DD-RSH-CAM predicts that Te-site Sb in 2H-molybdenum ditelluride in P6$_3$/mmc, #194 has a d$_{min}$(Sb–Mo), q = 0 of 2.72 Å and a magnitude of the Sb displacement from its lattice site for defect charge 0 of 0.07 Å.